According to rev-vdW-DF2, the band of the Si-O stretch of OH bonded to Si (mixed with the antisymmetric Si-O stretch of O bonded to two Si; the lower in wavenumber of 2 such; 2 modes per cell) at the reacting site after the step O-H* + O-SiMe2(NMe2)* → (O)2SiMe2* + HNMe2 (earlier: SiMe2(NMe2)2 binds at O-H and loses NMe2 as HNMe2) on amorphous SiO₂ with 4.1 OH/nm² (1.5 nm² cell) (remark: not checked against measurements; one small patch, and a learned potential made the glass; the product may have lower forms) has an infrared intensity I_⊥ (per cell, field perpendicular to the surface plane) of 58 km/mol.
At the r2SCAN+rVV10 level, the band of the bend of SiH bonded to three Si (2 modes per cell) at the reacting site after the step Si2H6(g) → Si2H5* + H* (at the two atoms of one dimer (bare Si and bare Si)) on clean Si(001)-(2×1) surface (2.4 nm² cell) (remark: not checked against measurements; the product may have lower forms) shows an infrared intensity I_⊥ (per cell, field perpendicular to the surface plane) of 0.2 km/mol.